DFT results

formula; symmetry; system; method; remark; result; observed
PdLi; P-6m2, no. 187; neutral Pd vacancy defect, calculated in a cell of 36 atoms; rSCAN; -; density of states within about 0.4 eV of the Fermi energy 0.299 states/eV per atom; -
Ni3Ta; Pmmn, no. 59; Nb substitutional on Ta, 1 out of 8; PBE; -; energy of substitution 0.19 eV; -
Ti3Sr2BaO9; P-3m1, no. 164; neutral Sr vacancy defect, 30 atoms per supercell, pure elements as reference; PBE; doubtful: it includes the strain energy of another functional's geometry; formation enthalpy 8.39 eV; -
In2SbBi; P4mm, no. 99; neutral antisite Bi on the In sublattice, 32 atoms per supercell, pure elements as reference; PBE+D3(BJ); -; formation enthalpy 0.40 eV; -
ordered Hf0.5Zr0.5O2; P-4m2, no. 115; neutral Zr vacancy defect, +2.4% biaxial strain in the (001) plane, 24-atom supercell; LDA; -; "net spin magnetisation per cell 4 μ_B; largest local spin magnetic moment μ_spin 0.379 μ_B"; -
Ga2InAl5Te3Se5; Pm, no. 6; -; r2SCAN+D3(BJ); -; E_f -0.61 eV per atom; -
indium nitride; F-43m, no. 216; (110) surface, 3.5 Å thin film; PBE; -; CBM depth below vacuum 3.95 eV; InN (P63mc): electron affinity 5.8 eV
Al3Ga2P4As; Cm, no. 8; (010) surface, 3.9 Å thin film; HSE06@PBE; -; calculated direct band gap 2.933 eV; -
ordered GaP0.25As0.75; Cm, no. 8; (010) surface, 4.0 Å thin film; PBE; -; surface formation energy 0.46 J/m²; -
MgGaInO4; R3m, no. 160; (11-20) surface, 5.0 Å thin film; PBEsol; -; "mean nearest-neighbor separation 1.944 Å; distance between the top and bottom atomic planes of the slab 3.518 Å; shortest interatomic distance d_min 1.861 Å"; -
FeCo8Se4S4; I4/mmm; -; r2SCAN; -; density of states within about 0.4 eV of the Fermi energy 0.487 states/eV per atom; -
B-tantalum pentoxide; -; neutral Ta vacancy defect, Ta-rich case, periodic cell with 28 atoms; TPSS; doubtful: it includes the strain energy of another functional's geometry; formation enthalpy 13.46 eV; -
lead(II) oxide; Pmn21, no. 31; ultrathin sheet, 3-layer stack; PBE+D3(BJ); -; cleavage energy E_cl 0.42 J/m²; -
WTaSi4; C2/m, no. 12; (100) surface, 8.0 Å thin film; PBE; doubtful: it includes the strain energy of another functional's geometry; surface formation energy 2.21 J/m²; -
SnPdAg2; Pmn21, no. 31; (100) surface, 7.0 Å thin film; PBEsol; -; work function φ 4.69 eV; -
C15 CaAl2; Fd-3m; neutral N interstitial, 24-atom cell, Ca-rich; PBEsol; -; formation enthalpy -0.81 eV; -